DFT results

Formula; System; Theory; Remark; Result
substrate-free HfO2 film with a thickness of 5 cation layers, cut parallel to the (111) plane of the polar Pca21 crystal; polar axis c, with 3 H2O taken up on each face and 1 × (H⁺ taken off on the positive face and H⁺ added on the negative face) per 45 Å² cell; r2SCAN+rVV10; not checked against measurements; "surface energy (mean of both faces, relative to the crystal and free H2O at 0 K) 0.08 J/m2; energy relative to the bulk monoclinic (P21/c) phase and free H2O at 0 K 68.1 meV per cation; energy of the crystal that it was cut from relative to the bulk monoclinic (P21/c) phase 44.8 meV per cation; energy change from the bare film (per cell, taking up H2O, negative if favorable) -9.419 eV"
vacuum-separated ZrO2 (001) slab containing 5 cation planes and constructed from the nonpolar orthorhombic structure (space group Pbcn); indexed on a 5.0 × 5.6 × 5.2 Å cell, bare; PBEsol on r2SCAN+rVV10 geometries; "not checked against measurements; the Pbcn crystal isn't quite a minimum"; "surface energy (mean of both faces) 1.56 J/m2; energy relative to the bulk monoclinic (P21/c) phase 709.3 meV per cation; magnitude of the difference between its faces' vacuum levels 1.06 eV"